According to r2SCAN, the scandium aluminum nitride Sc4AlN3 (Cmcm, No. 63) (remark: the magnetic order is undecided) has a magnetic moment of 0.1 μB/atom.
According to r2SCAN+rVV10, Bi2MgTe4 (C2/m) has a magnetic moment of 0.0 μB/atom.
At the r2SCAN level, HfSi (Cmcm) shows a mean energy of a set of vacancies of 2.06 eV.
According to r2SCAN, intermetallic V2Ni2Pt (C2/m, No. 12) has a largest atomic moment of 1.06 μB, a magnetisation of 0.00 T, a size of the spin polarisation at Fermi level of 0.00 % and a lead of parallel spins over the best other order of -37.4 meV per magnetic atom.
According to r2SCAN, a Cd5OS4(100) slab (I-4m2, No. 119) has a surface energy of 0.5 J/m2.
At the r2SCAN level, the scandium platinum telluride Sc5Pt26Te10 (I-4, No. 82) shows a magnetic moment of 0.0 μB/atom.
According to r2SCAN, Ti5MoN6 (P4/mmm) has a volume of 10 Å³/atom.
According to HSE06, the barium aluminum oxide Ba4Al6O13 (I-43m, No. 217) has a calculated least direct gap of 4.64 eV, a density of 3.79 g/cm³ and an energy above competing phases of 14 meV/atom.
At the r2SCAN level, a Zn2NCl(110) slab (Pna21, No. 33) shows a surface energy of 0.7 J/m2.
According to r2SCAN+U, Ca3Co(SeO3)4 (I41/a, No. 88) has a density of 3.51 g/cm³ and an energy above competing phases of -5 meV/atom.
At the r2SCAN level, CrW2N3 (Cmcm) (remark: the magnetic order is undecided) shows a largest atomic moment of 2.94 μB, a magnetisation of 0.00 T and a size of the spin polarisation at Fermi level of 0.00 %.
At the r2SCAN+D4 level, the aluminum rhodium telluride AlRhTe4 (P2/m, No. 10) shows a formation energy of -0.4 eV/atom.
At the r2SCAN+rVV10 level, a LiInHfZrS6(20-1) slab (C2/c, No. 15) shows a surface energy of 0.7 J/m2.
At the r2SCAN level, a NaGdSi2N4(102) slab (I-4, No. 82) shows a surface energy of 1.8 J/m2.
At the r2SCAN level, Ni5GeB2 (I4/mcm, No. 140) shows a shear modulus of 47 GPa and a Young's modulus of 132 GPa.
At the r2SCAN level, a Heusler Co2MnSb(331) slab shows a surface energy of 1.8 J/m2.
According to r2SCAN, a CsMgPO4(001) slab (Pnma, No. 62) has a surface energy of 0.6 J/m2.
According to r2SCAN, a (001) slab of manganese boride Mn2B (P-1, No. 2) (slab: large) has an adsorption energy of H by r2SCAN of -0.31 eV, an adsorption energy of Cl by r2SCAN of -1.41 eV and an adsorption energy of H less that of Cl by r2SCAN of 1.10 eV.
According to PBEsol, Li2ZnF4 (Fd-3m) has a magnetic moment of 0.0 μB/atom.
At the RPBE level, an intermetallic Mn2IrAu(001) slab (P4/mmm, No. 123) (slab: large) shows an adsorption energy of H by RPBE of 0.02 eV, an adsorption energy of N by RPBE of -0.08 eV and an adsorption energy of H less that of N by RPBE of 0.10 eV.
According to derived from HSE06, and from the study of doping limits (r2SCAN, against HSE06's band edges), NaLi4Mg4Zn6Al5Te20 (I-4, No. 82) has a span between the two doping limits of 0.68 eV.
At the r2SCAN+U level, the lithium vanadium oxide LiV7O16 (Pm, No. 6) shows a density of 3.77 g/cm³, an energy above competing phases of 37 meV/atom and a states at Fermi level of 0.08 per eV per atom.
At the r2SCAN level, the (100) surface of ZrCu2Zn (Fm-3m) shows a surface energy of 2.0 J/m2.
At the HSE06 level, Rb3BiO (Cm) shows a calculated least direct gap of 1.27 eV.